Calculated properties

When a substitutional lead atom (PbAl) in Al [Fm-3m, no. 225] (1.85% Pb-doped) is calculated with DFT-PBE, the N(E) within ~0.4 eV of EF is 0.373 states/eV per atom.
We ran DFT-PBE on BiSnSbTe4 [R3m, no. 160] (remark: doubtful: it includes the strain energy of another functional's geometry) and found that its formation energy per atom is -0.2 eV per atom.
We ran DFT (LDA) on the (11-20) surface of GaAlSb2 [R3m] (6.5 Å film) and found that its mean distance to the closest neighbouring atom is 2.633 Å, its geometric slab thickness excluding atomic radii is 4.870 Å and its smallest interatomic separation is 2.615 Å.
We ran PBE+D3(BJ) on the (100) surface of monoclinic InGaO3 [C2/m] (6.4 Å film) and found that its E_vac − E_VBM is 6.8 eV.